DFT results

Task: estimate the PBE+D3(BJ) result for Mo4SSe7 (Cm) (+0.8% biaxial strain in the (100) plane) (remark: doubtful).
Answer: electron effective mass 0.57 m₀

Task: estimate the PET-OMat-S (machine-learned potential) result for TaV5N6 (P-6m2).
Answer: G_VRH 243.9 GPa, Young's modulus (Voigt–Reuss–Hill average) 592.1 GPa, elastic modulus C11 665.3 GPa, elastic modulus C12 161.6 GPa, elastic modulus C13 157.0 GPa and elastic modulus C33 835.0 GPa

Task: estimate the DFT (PBEsol) result for Mn2TeSe (P3m1) (spins alternating (11-20) planes).
Answer: largest local spin magnetic moment μ_spin 3.950 μ_B and E − E_FM (FM-initialized reference) -258.4 meV per Mn atom

Q: What does rev-vdW-DF2 give for AlB2As3 (Cmcm)?
A: The crystal density is 3.792 g/cc, the average distance from each atom to its closest neighbor is 2.032 Å, the lattice parameter a is 3.558 Å, the b-axis lattice constant is 19.27 Å, the unit-cell parameter c is 6.981 Å and the avg. 1NN shell distance (As site) is 1.996 Å.

Q: What does DFT (PBE) give for Mg3Pb (P63/mmc) (same cell size and shape as Mg3Ge)?
A: The DOS near E_F (about ±0.2 eV) is 0.335 states/eV per atom.

Task: estimate the DFT (PBE) result for Al2O3 (R3m) (-1% isotropic strain within the (0001) plane).
Answer: lowest zone-center optical phonon frequency (negative if imaginary) 220.9 cm⁻¹

Task: estimate the DFT (PBEsol) result for InAlN2 (P3m1) (+0.5% isotropic strain within the (0001) plane).
Answer: volume per atom 13.0 Å3/atom

Task: estimate the r2SCAN meta-GGA result for Sr2HfSnO6 (I4/m) (remark: doubtful: it includes the strain energy of another functional's geometry).
Answer: heat of formation -3.15 eV atom⁻¹

Task: estimate the DFT (PBE) result for Ta3VO10 (P-4).
Answer: volume per atom 13.9 Å3/atom

Task: estimate the HSE06 hybrid DFT result for ScGe2SbSe5 (P3m1).
Answer: theoretical lowest direct bandgap 0.984 eV

Task: estimate the DFT (PBEsol) result for CoAg3 (Pmm2) (-3% axial strain in the [100] direction).
Answer: maximum first-shell bond length around cobalt 2.817 Å and average transverse strain 0.963 %

Task: estimate the DFT (PBE) result for Mg2In2O5 (P63/mmc).
Answer: volume per atom 13.4 Å3/atom

Q: What does r2SCAN meta-GGA give for KScHf2O6 (Amm2) (P = 10 GPa)?
A: The hole effective mass m_h* harmonically averaged over directions is 1.692 m₀.

Task: estimate the MACE-MPA-0 (machine-learned potential) result for Sr2TiSnO6 (P4/mmm) (same cell size and shape as Ba2TiSnO6).
Answer: incompressibility 114 GPa

Q: What does HSE06 hybrid DFT give for a nanosheet of Sn3MgO4 (ε_biax = -0.75% in plane)?
A: The theoretical VBM–CBM gap is 3.52 eV.

Q: What does DFT (PBEsol) give for anatase-type ZrO2 (-2% isotropic strain within the (110) plane)?
A: The static dielectric constant κ is 15.6.
Experiment gives ZrO2 (phase not stated) a static permittivity of 25 (gate dielectric).

Q: What does r2SCAN meta-GGA give for In3PAsSb (Imm2)?
A: The Debye temperature (elastic) is 241.8 K.

Q: What does DFT (PBEsol) give for GaNbO4 (Pmc21)?
A: The maximum first-shell bond length around oxygen is 2.044 Å.

Q: What does SevenNet-0+D3(BJ) (machine-learned potential) give for AlPb2NbO6 (I4mm) (Amm2 order with 100% unlike pairs)?
A: The highest Γ-point phonon frequency of the simulation cell is 803.5 cm⁻¹ and the total energy with respect to the Pmm2-ordered phase is -13.21 meV/atom.

Task: estimate the DFT (PBEsol) result for GaAl7 (Cmmm).
Answer: b-axis lattice constant 11.37 Å and crystal density 3.277 g/cc

Task: estimate the DFT (PBE) result for Ba2ZrTiO6 (P4/mmm) (+1.2% axial strain in the [110] direction).
Answer: volume per atom 14.2 Å3/atom

Q: What does DFT-LDA give for alpha-Mg3Sb2 (-3% isotropic strain within the (10-10) plane)?
A: The strain energy is 12.22 meV/atom and the mean in-plane stress σ_∥ (positive = tensile) is -2.512 GPa.

Task: estimate the DFT (PBEsol) result for zinc-blende AlP (F-43m).
Answer: volume per atom 20.4 Å3/atom

Q: What does rev-vdW-DF2 give for MoReSe4 (P-6m2)?
A: The volume per atom is 20.2 Å3/atom.